{"formula": "Ti2CN", "sg": "R-3m, #166", "case": "N-site P, dopant: P, 25%", "xc": "MS2", "average DOS within approximately ±0.4 eV of the Fermi level [states/eV per atom]": 0.329}
{"formula": "simple cubic Ge", "case": "neutral monovacancy, 32 atoms per supercell", "xc": "DFT (PBE)", "average DOS within approximately ±0.4 eV of the Fermi level [states/eV per atom]": 0.467}
{"formula": "Ta3V", "sg": "P2/m", "case": "neutral V-on-Ta antisite (14-fold site), under -0.8% of biaxial strain in the (001) plane ({211} on the underlying cubic axes), 32-atom cell", "xc": "DFT (PBEsol)", "average DOS within approximately ±0.4 eV of the Fermi level [states/eV per atom]": 1.398}
{"formula": "SnSi5", "sg": "P-3m1, #164", "xc": "WC+SOC", "average DOS within approximately ±0.4 eV of the Fermi level [states/eV per atom]": 0.103}
{"formula": "ordered Ge0.75Sn0.25", "sg": "P3m1, #156", "case": "Ge-site As (next to 1 Ge and 3 Sn), substituted fraction x = 1/27", "xc": "BLYP", "average DOS within approximately ±0.4 eV of the Fermi level [states/eV per atom]": 0.138}
{"formula": "Sn2S3Te", "sg": "P3m1", "xc": "r2SCAN+rVV10", "average DOS within approximately ±0.4 eV of the Fermi level [states/eV per atom]": 0.227}
{"formula": "ordered Sn0.125Si0.875", "sg": "P3m1, #156", "xc": "DFT-LDA", "average DOS within approximately ±0.4 eV of the Fermi level [states/eV per atom]": 0.096}
{"formula": "PdTeSe", "sg": "P3m1", "xc": "r2SCAN meta-GGA", "average DOS within approximately ±0.4 eV of the Fermi level [states/eV per atom]": 0.403}
{"formula": "Ti3CN2", "sg": "P-1", "case": "F substituting for N (site 3 of 3), 1 in 12", "xc": "r2SCAN meta-GGA", "average DOS within approximately ±0.4 eV of the Fermi level [states/eV per atom]": 0.346}
{"formula": "WTiSe4", "sg": "P-6m2, #187", "case": "neutral missing Se atom (next to 3 Ti), 24 atoms per supercell", "xc": "rev-vdW-DF2", "average DOS within approximately ±0.4 eV of the Fermi level [states/eV per atom]": 0.296}
{"formula": "L21-TiNi2Al", "case": "neutral missing Al atom, 32 atoms per supercell", "xc": "r2SCAN meta-GGA", "average DOS within approximately ±0.4 eV of the Fermi level [states/eV per atom]": 0.766}
{"formula": "LaAuAl3", "sg": "I4mm, #107", "xc": "PBE+D3", "average DOS within approximately ±0.4 eV of the Fermi level [states/eV per atom]": 0.294}
{"formula": "Ca3La3Pb2", "sg": "R-3m", "case": "neutral Ca-on-La antisite, 32-atom cell", "xc": "r2SCAN meta-GGA", "average DOS within approximately ±0.4 eV of the Fermi level [states/eV per atom]": 0.740}
{"formula": "δ-ZrH2", "sg": "Fm-3m, #225", "xc": "DFT (PBEsol)", "average DOS within approximately ±0.4 eV of the Fermi level [states/eV per atom]": 0.388}
{"formula": "TaHf5CN5", "sg": "P3m1", "case": "neutral N vacancy (site 1 of 5), 36-atom cell", "xc": "DFT (PBEsol)", "average DOS within approximately ±0.4 eV of the Fermi level [states/eV per atom]": 0.302}
{"formula": "In2Cu", "sg": "Fm-3m, #225", "xc": "PW91", "remark": "doubtful", "average DOS within approximately ±0.4 eV of the Fermi level [states/eV per atom]": 0.342}
{"formula": "body-centered cubic Ag", "xc": "DFT (PBEsol)", "average DOS within approximately ±0.4 eV of the Fermi level [states/eV per atom]": 0.274, "C11 [GPa]": 107.9, "C12 [GPa]": 118.7, "C44 [GPa]": 68.12}
{"formula": "Ga3N2P", "sg": "P3m1, #156", "xc": "r2SCAN meta-GGA", "average DOS within approximately ±0.4 eV of the Fermi level [states/eV per atom]": 0.053}
{"formula": "Pd2Pt2GeSi3", "sg": "Pm, #6", "case": "neutral missing Pd atom (next to 2 Ge, 4 Pt and 4 Si), 32 atoms per supercell", "xc": "DFT (PBE)", "average DOS within approximately ±0.4 eV of the Fermi level [states/eV per atom]": 0.283}
{"formula": "CuAl3", "sg": "C2/m, #12", "xc": "DFT-LDA", "average DOS within approximately ±0.4 eV of the Fermi level [states/eV per atom]": 0.328}
{"formula": "Ta4NbWC2N4", "sg": "Imm2, #44", "xc": "DFT (PBE)", "average DOS within approximately ±0.4 eV of the Fermi level [states/eV per atom]": 0.149, "ΔH_mix relative to Ta2NbCN2 (Amm2) and Ta2WCN2 (Amm2) [meV/atom]": -16.16}
{"formula": "VWS4", "sg": "P-6m2, #187", "xc": "DFT (PBEsol)", "average DOS within approximately ±0.4 eV of the Fermi level [states/eV per atom]": 0.317, "spin polarization ratio near the Fermi energy [%]": -16.93, "largest atomic spin magnetic moment [Bohr magnetons]": 0.774}
{"formula": "ScZrCo2In", "sg": "Cmmm, #65", "xc": "DFT-LDA", "average DOS within approximately ±0.4 eV of the Fermi level [states/eV per atom]": 0.988}
{"formula": "zinc-blende Sn0.5Ge0.5", "case": "Sn-site Bi, substituted fraction x = 1/16", "xc": "DFT (PBE)", "average DOS within approximately ±0.4 eV of the Fermi level [states/eV per atom]": 0.134}
{"formula": "NaCl-type LaTe", "xc": "AM05", "average DOS within approximately ±0.4 eV of the Fermi level [states/eV per atom]": 0.678}
{"formula": "AgAl", "sg": "R-3m, #166", "case": "Ag-site Au, substituted fraction x = 1/16", "xc": "DFT (PBEsol)", "average DOS within approximately ±0.4 eV of the Fermi level [states/eV per atom]": 0.337}
{"formula": "Pd3PtGeSi3", "sg": "Pm, #6", "xc": "r2SCAN meta-GGA", "remark": "doubtful: the average over energy may be far from the value at the Fermi level itself, and can even change the other way", "average DOS within approximately ±0.4 eV of the Fermi level [states/eV per atom]": 0.261}
{"formula": "ordered Ta0.25Nb0.75", "sg": "Fm-3m, #225", "xc": "DFT (PBE)", "average DOS within approximately ±0.4 eV of the Fermi level [states/eV per atom]": 1.384, "highest Γ-point phonon frequency of the simulation cell [cm^-1]": 202.9, "enthalpy of mixing ΔH_mix with respect to pure Im-3m niobium and Im-3m tantalum [meV/atom]": -1.815}
{"formula": "EuAg2Au3", "sg": "P6/mmm, #191", "xc": "r2SCAN meta-GGA", "remark": "doubtful", "average DOS within approximately ±0.4 eV of the Fermi level [states/eV per atom]": 0.893, "spin polarization ratio near the Fermi energy [%]": 58.68}
{"formula": "Si4GeC3", "sg": "P-43m, #215", "xc": "DFT (PBEsol)", "average DOS within approximately ±0.4 eV of the Fermi level [states/eV per atom]": 0.126, "ΔH_mix relative to SiC (F-43m) and SiGe (F-43m) [meV/atom]": 396.4}
{"formula": "LiAg3Se2", "sg": "C2/m, #12", "xc": "DFT (PBE)", "remark": "doubtful", "average DOS within approximately ±0.4 eV of the Fermi level [states/eV per atom]": 0.048}
{"formula": "ordered PtS0.5Se1.5", "sg": "P3m1, #156", "case": "Se-site I (site 3 of 3), dopant: I, 8.33%", "xc": "DFT-LDA", "average DOS within approximately ±0.4 eV of the Fermi level [states/eV per atom]": 0.308}